First-principles data

* bond-breaking step RhCl(PF₃)₂* → Rh(PF₃)₂* + Cl* on zinc-precovered rhodium (111), 15.9 Zn nm⁻², 1.57 nm² cell: optB88-vdW//rev-vdW-DF2 (remark: the same calculation in rev-vdW-DF2 missed its lab check on clean surfaces' barriers) E$_{TS}$ relative to the gas-phase reactant -2.66 eV, E$_{TS}$(covered) − E$_{TS}$(clean), both relative to the gas phase 0.68 eV
* the reaction Ru(chd)(CO)3* → Ru(CO)3* + chd* on Ru(10-15) precovered with 5.9 CO per nm², 1.69 nm² cell, chd: 1,3-cyclohexadiene: optB88-vdW//rev-vdW-DF2 (remark: the same calculation in rev-vdW-DF2 missed its lab check on clean surfaces' barriers; the barrier may be far too high, as the path may not begin at the reactant's lowest pose; any barrier to entering the layer is left out; DFT didn't follow the whole path) E$_{TS}$ relative to the gas-phase reactant -2.39 eV
* surface step (CH₃)₂NNH₂* → N(CH₃)₂* + NH₂* on Mo (110) precovered by 2.3 (EtCp) per nm², 1.75 nm² cell: optB88-vdW//rev-vdW-DF2 (remark: the same calculation in rev-vdW-DF2 missed its lab check on clean surfaces' barriers; any barrier to entering the layer is left out) E$_{TS}$ relative to the gas-phase reactant -0.61 eV
* the reaction Ir(MeCp)(chd)* → Ir(cyclo[C(CH2)CHCHCHCH])(chd)* + H* on Ir(211) precovered with 7.7 CO per nm², 1.82 nm² cell, chd: 1,3-cyclohexadiene: r2SCAN+rVV10//rev-vdW-DF2 (remark: the same calculation in rev-vdW-DF2 missed its lab check on clean surfaces' barriers; any barrier to entering the layer is left out) E$_{TS}$ relative to the gas-phase reactant -1.92 eV
* reaction CoCp2* → Co(cyclo[CCHCHCHCH])(Cp)* + H* on Co/Si-terminated CoSi(100) precovered with 3.8 I per nm², 1.56 nm² of surface per periodic cell: rev-vdW-DF2 (remark: this method missed its lab check on clean surfaces' barriers; the search may have missed a lower arrangement of the layer; any barrier to entering the layer is left out) E$_{TS}$ relative to the gas-phase reactant -1.91 eV
* the reaction Si2Cl6* → 2 SiCl3* on Si-terminated tetragonal MoSi2(112) precovered with 1.8 C6H6 per nm², 1.65 nm² cell: RPBE//rev-vdW-DF2 (remark: only an estimate, as no saddle converged; further bonds break past the saddle) E$_{TS}$ relative to the gas-phase reactant 2.58 eV